C14H14Br2N4Pb (space group P2/c) / r²SCAN+rVV10 / hydrostatic pressure coefficient of the energy gap: -204 meV/GPa / calculated volumetric deformation potential of the energy gap: 1.82 eV / calculated V(∂Eg^dir/∂V): 1.95 eV / bulk modulus of elasticity: 8.9 GPa
BaCa2MoO6 (space group R-3) / r2SCAN meta-GGA / hydrostatic pressure coefficient of the energy gap: 13.5 meV/GPa / calculated volumetric deformation potential of the energy gap: -1.08 eV / calculated V(∂Eg^dir/∂V): -1.22 eV / bulk modulus of elasticity: 79.8 GPa
Ag1 Cu1 In2 Te4 (space group I-4) / r²SCAN+rVV10 / hydrostatic pressure coefficient of the energy gap: 62.7 meV/GPa / calculated volumetric deformation potential of the energy gap: -3.03 eV / calculated V(∂Eg^dir/∂V): -3.03 eV / bulk modulus of elasticity: 48.3 GPa
Ba1 F8 Y2 (space group C2/m) / r2SCAN meta-GGA / hydrostatic pressure coefficient of the energy gap: 26.5 meV/GPa / calculated volumetric deformation potential of the energy gap: -2.33 eV / calculated V(∂Eg^dir/∂V): -1.90 eV / bulk modulus of elasticity: 88.0 GPa
Cu1 H2 O12 Se4 Sr2 (space group P-1) / r2SCAN meta-GGA / hydrostatic pressure coefficient of the energy gap: 23.2 meV/GPa / calculated volumetric deformation potential of the energy gap: -0.87 eV / calculated V(∂Eg^dir/∂V): -0.77 eV / d ln μ/d ln V of the magnetic moment μ: 0.06 / bulk modulus of elasticity: 37.5 GPa
In4 O12 Sn3 (space group P1) / r2SCAN meta-GGA / hydrostatic pressure coefficient of the energy gap: 40.0 meV/GPa / calculated volumetric deformation potential of the energy gap: -7.32 eV / calculated V(∂Eg^dir/∂V): -8.29 eV / bulk modulus of elasticity: 183 GPa
Cr1 Mo2 O6 V1 (space group R3) / r²SCAN+U / hydrostatic pressure coefficient of the energy gap: 0.2 meV/GPa / calculated volumetric deformation potential of the energy gap: -0.04 eV / calculated V(∂Eg^dir/∂V): 0.01 eV / d ln μ/d ln V of the magnetic moment μ: 0.36 / bulk modulus of elasticity: 209 GPa
C18H18Eu2N2O22 (space group P-1) / r²SCAN+rVV10 / hydrostatic pressure coefficient of the energy gap: 29.1 meV/GPa / calculated volumetric deformation potential of the energy gap: -0.60 eV / calculated V(∂Eg^dir/∂V): -0.59 eV / d ln μ/d ln V of the magnetic moment μ: 0.06 / bulk modulus of elasticity: 20.7 GPa
langasite-type La3Ga5ZrO14 / r2SCAN meta-GGA / hydrostatic pressure coefficient of the energy gap: 39.3 meV/GPa / calculated volumetric deformation potential of the energy gap: -5.23 eV / calculated V(∂Eg^dir/∂V): -4.45 eV / bulk modulus of elasticity: 133 GPa
Br10 Co1 Er6 (space group P-1) / r²SCAN+rVV10 (remark: 4f levels left out; 4f moments left out) / hydrostatic pressure coefficient of the energy gap: -35.0 meV/GPa / calculated volumetric deformation potential of the energy gap: 0.86 eV / calculated V(∂Eg^dir/∂V): 0.48 eV / d ln μ/d ln V of the magnetic moment μ: 0.34 / bulk modulus of elasticity: 24.6 GPa
Ga1 Mn1 Rh1 Ta1 (space group F-43m) / r2SCAN meta-GGA / hydrostatic pressure coefficient of the energy gap: 5.0 meV/GPa / calculated volumetric deformation potential of the energy gap: -1.19 eV / calculated V(∂Eg^dir/∂V): -0.30 eV / bulk modulus of elasticity: 237 GPa
Li10 O9 Zn4 (space group P4_2/nmc) / r2SCAN meta-GGA / hydrostatic pressure coefficient of the energy gap: 22.7 meV/GPa / calculated volumetric deformation potential of the energy gap: -2.40 eV / calculated V(∂Eg^dir/∂V): -2.40 eV / bulk modulus of elasticity: 106 GPa
kesterite Cu2ZnGeS4 (space group I-4) / r2SCAN meta-GGA / hydrostatic pressure coefficient of the energy gap: 53.5 meV/GPa / calculated volumetric deformation potential of the energy gap: -4.44 eV / calculated V(∂Eg^dir/∂V): -4.44 eV / bulk modulus of elasticity: 83.0 GPa
Fe1 O6 Sb1 Zn2 (space group R3) / r²SCAN+U / hydrostatic pressure coefficient of the energy gap: 10.6 meV/GPa / calculated volumetric deformation potential of the energy gap: -2.08 eV / calculated V(∂Eg^dir/∂V): -2.08 eV / d ln μ/d ln V of the magnetic moment μ: 0.02 / bulk modulus of elasticity: 197 GPa
Li2 Nb4 O11 (space group C2/m) / r²SCAN+rVV10 / hydrostatic pressure coefficient of the energy gap: 30.3 meV/GPa / calculated volumetric deformation potential of the energy gap: -1.82 eV / calculated V(∂Eg^dir/∂V): -0.76 eV / bulk modulus of elasticity: 60.0 GPa
C4H22Cl3NdO10 (space group P-1) / r²SCAN+rVV10 (remark: 4f levels left out) / hydrostatic pressure coefficient of the energy gap: 83.1 meV/GPa / calculated volumetric deformation potential of the energy gap: -2.24 eV / calculated V(∂Eg^dir/∂V): -2.54 eV / bulk modulus of elasticity: 27.0 GPa